- Sc4InY2N7 (space group R-3m), at 4.5 GPa: DFT-PBEsol volume 12.0 Å³/atom
- TiNi2Au (space group P4/mmm): DFT-PBEsol lowest optical phonon at the zone centre (negative if imaginary) 87.77 cm⁻¹
- Ca3AlNSb2 (space group Immm): DFT-r2SCAN volume 23.1 Å³/atom
- ordered CaNiSi0.75Ge0.25 (space group R3), +4.5% biaxial strain in the (0001) plane: DFT-PBEsol density of states within about 0.4 eV of the Fermi level 0.415 states/eV per atom, energy relative to the unstrained cell 28.45 meV/atom, mean in-plane stress, positive in tension 4.896 GPa
- LuCuO2 (space group P63/mmc): BEEF-vdW elastic constant C33 281.4 GPa, elastic constant C44 16.31 GPa, Poisson's ratio (Hill average) 0.352
- Ta3Ti3In2 (space group I4mm): DFT-r2SCAN density 10.33 g/cm³, mean distance to the nearest neighbour 2.832 Å, lattice constant a 4.778 Å, lattice constant c 12.90 Å, mean distance from the Ti site to its 9 nearest neighbours 2.892 Å
- K2Mg2SbBi (space group P4mm): DFT-r2SCAN elastic Debye temperature 205.5 K
- NbMo7 (space group P4/mmm): DFT-r2SCAN lattice constant a 4.480 Å, lattice constant c 6.354 Å, density 9.957 g/cm³, mean distance to the nearest neighbour 2.741 Å, shortest distance from Nb to its first shell of neighbours 2.755 Å, longest distance from Nb to its first shell of neighbours 2.755 Å
- VPd5 (space group Cmmm), -0.8% biaxial strain in the (100) plane: PET-OMat-S (machine-learned potential) energy relative to the unstrained cell 1.230 meV/atom, mean in-plane stress, positive in tension -1.689 GPa
- NaCaScF6 (space group P3): MVS (remark: doubtful) electron effective mass 5.48 m_e
- Co2Al3 (space group I4/mmm): DFT-r2SCAN density of states within about 0.2 eV of the Fermi level 0.268 states/eV per atom, spin polarisation near the Fermi level 55.12 %, largest spin moment on one atom 0.741 μB
- V4CrNi3 (space group P4/mmm): PET-OMat-S (machine-learned potential) lowest optical phonon at the zone centre (negative if imaginary) 75.97 cm⁻¹
- NaH6PO6 (space group P212121): DD-r2SCANH calculated smallest direct gap 10.30 eV
- MnTiF6 (space group P-1), -2% biaxial strain in the (010) plane: PET-OMat-S (machine-learned potential) volume 15.0 Å³/atom
- MnCr2GeSe6 (space group R3): BLYP density of states within about 0.2 eV of the Fermi level 0.329 states/eV per atom, spin polarisation near the Fermi level 76.14 %, largest spin moment on one atom 3.493 μB
- VIr4Si5 (space group P3m1): DFT-HSE06 volume 15.3 Å³/atom
- SnPt2O6 (space group C2/m), +4.5% shear strain between [001] and [010]: HLE16 calculated band gap 1.71 eV
- BeMg4Te5 (space group I-4): PET-MAD-S 1.6 (machine-learned potential) bulk modulus 38 GPa
- Fe2Mn2Pd3 (space group R3m): MACE-MPA-0 (machine-learned potential) (remark: not the ground state) shear modulus (Hill average) 46.61 GPa, Young's modulus (Hill average) 122.7 GPa, elastic constant C11 190.7 GPa, elastic constant C12 72.63 GPa, elastic constant C13 60.50 GPa, elastic constant C33 234.3 GPa
- ScBiS2 (space group C2/c): DFT-HSE06 density of states within about 0.2 eV of the Fermi level 0.119 states/eV per atom
- ordered GaAs0.875Sb0.125 (space group I-42m): SOGGA formation energy -0.24 eV/atom
- Fe2Pt3Ni2 (space group Cm): PET-OMat-S (machine-learned potential) bulk modulus 118 GPa
- Co4Fe5Ni (space group P2/m): EAM (force field) (remark: doubtful; without LO-TO splitting) highest zone-center phonon 317 cm-1
- Al4BNP4 (space group R3m): MACE-MPA-0 (machine-learned potential) bulk modulus 101 GPa
- Ga3B3As4Sb2 (space group P3m1): PET-OMAD-S (machine-learned potential) elastic constant C44 44.11 GPa, Poisson's ratio (Hill average) 0.250, Vickers hardness (empirical estimate) 7.562 GPa, longitudinal speed of sound in a polycrystal 5.187 km/s, transverse speed of sound in a polycrystal 2.995 km/s, elastic Debye temperature 368.1 K
- MgPb4S5 (space group R-3m), -0.5% uniaxial strain along [11-20]: DFT-r2SCAN energy relative to the unstrained cell 0.136 meV/atom, uniaxial stress, positive in tension -0.318 GPa
- TiCo7 (space group P-6m2), +1.5% biaxial strain in the (0001) plane: DFT-PBEsol (remark: doubtful) volume 11.0 Å³/atom
- BaPdO3 (space group P63/mmc): DFT-r2SCAN formation energy -1.64 eV/atom
- NbW3S5Te3 (space group P3m1), +3% biaxial strain in the (0001) plane, other dimensions held: HSE06+D3(BJ) calculated band gap 0.00 eV
- V2MoO8 (space group Cmm2), -1.5% uniaxial strain along [100]: DFT-r2SCAN hole mass (harmonic mean over directions) 1.980 m_e, energy relative to the unstrained cell 2.107 meV/atom, uniaxial stress, positive in tension -3.354 GPa
- Cs2SnBrCl3I2 (space group Aem2): PET-OMat-S (machine-learned potential) formation energy -1.43 eV/atom
- Hf4C3O (space group R-3m), on the lattice of Ti4C3O: DFT-r2SCAN density of states within about 0.2 eV of the Fermi level 0.227 states/eV per atom